Simulation summary

When Zn3SnSe4 in I-42m is calculated with AM05, the mean electron mass is 0.37 electron masses. When CuAuS4Cl2 in C2 is calculated with r2SCAN+D3(BJ), the mean electron mass is 0.48 electron masses. When CaThIBr5 in P1, no. 1 is calculated with r2SCAN+D4 (remark: doubtful), the mean electron mass is 2.45 electron masses. We ran PBEsol on Cu2CdSiS2Te2 in Fmm2 and found that its mean electron mass is 0.14 electron masses. We ran HSE06 on B6NP5 in P3m1, no. 156 and found that its mean electron mass is 0.35 electron masses. When BePb3S2Te2 in R3m, no. 160 is calculated with SCAN, the mean electron mass is 0.66 electron masses. When Bi2STeI2 in P3m1, no. 156 is calculated with r2SCAN+rVV10, the mean electron mass is 1.34 electron masses. We ran r2SCAN on Ba2CaSnTe4 in P2/m, no. 10 (remark: doubtful) and found that its mean electron mass is 0.41 electron masses. When B4P2AsSb in P-4m2, no. 115 is calculated with PBEsol, the mean electron mass is 0.30 electron masses. We ran rev-vdW-DF2 on BaSr3H4As4 in Imm2 and found that its mean electron mass is 0.57 electron masses. When Mg2GaAsN4 in Pmn21 is calculated with r2SCAN, the mean electron mass is 0.24 electron masses. We ran PBEsol on TiGeO4 in I-4m2, no. 119 ((001) plane strained biaxially by +2.4%) (remark: doubtful) and found that its mean electron mass is 1.02 electron masses. We ran r2SCAN on ordered Y2Se0.5S1.5Te in C2, no. 5 and found that its mean electron mass is 0.42 electron masses. When GaBPSb in I212121, no. 24 is calculated with r2SCAN+SOC (remark: doubtful: the gap is so narrow that the bands may be inverted), the mean electron mass is 0.28 electron masses. When ordered AlI0.5Cl0.5Br2 in P1, no. 1 is calculated with r2SCAN+D3(BJ), the mean electron mass is 0.87 electron masses. We ran rVV10 on ordered In0.25Ga0.75Te0.25Se0.5S0.25 in Cm, no. 8 and found that its mean electron mass is 0.11 electron masses. We ran r2SCAN on BeCd5Te6 in R3, no. 146 and found that its mean electron mass is 0.12 electron masses. We ran LAK on Na2MgI4 in I4/mmm, no. 139 and found that its mean electron mass is 0.48 electron masses. When RbHgBiBr3Cl3 in P1 is calculated with LAK, the mean electron mass is 0.84 electron masses. We ran PBEsol on ordered KAl0.5Ga0.5S2 in C2, no. 5 and found that its mean electron mass is 0.34 electron masses. When Cs2AgIrCl6 in Fm-3m, no. 225 is calculated with PBEsol, the mean electron mass is 0.37 electron masses. When ordered Sn0.5Ge0.5S2 in P-42c, no. 112 is calculated with r2SCAN (remark: doubtful), the mean electron mass is 0.27 electron masses. When ordered SrSe0.75Te0.25 in I4/mmm, no. 139 is calculated with GLLB-SC (remark: doubtful), the mean electron mass is 0.41 electron masses. When GaAl4As4Sb in I-4m2 is calculated with mBEEF, the mean electron mass is 0.16 electron masses. We ran PBEsol on CuCNSe in R3m, no. 160 and found that its mean electron mass is 0.48 electron masses. When Ge2P2Te5 in P-3m1 is calculated with r2SCAN (remark: doubtful: the gap is so narrow that the bands may be inverted), the mean electron mass is 0.05 electron masses. We ran r2SCAN on NaLaSSe in R3m, no. 160 and found that its mean electron mass is 0.65 electron masses. When YScAlN3 in P3m1, no. 156 is calculated with PBEsol (remark: doubtful: the gap is so narrow that the bands may be inverted), the mean electron mass is 0.27 electron masses. When Ag6N2O6SeS in R3, no. 146 is calculated with PBEsol+D3(BJ), the mean electron mass is 0.59 electron masses. We ran r2SCAN+D3(BJ)-ATM on RbCdInF6 in P312, no. 149 and found that its mean electron mass is 0.61 electron masses. When Ag2GaBSSe3 in P1, no. 1 is calculated with r2SCAN+D3(BJ)-ATM, the mean electron mass is 0.16 electron masses. When La2TiO5 in Cmcm, no. 63 is calculated with HSE06, the mean electron mass is 1.56 electron masses.